Crystal; Space group; Method; Remark; Energy of mixing from HfTa3O8 and HfTa3Se8 in the Pmmm structure [meV/atom]
orthorhombic HfTa3Se7O; Pmm2, no. 25; r²SCAN; doubtful: it includes the strain energy of another functional's geometry; 58.17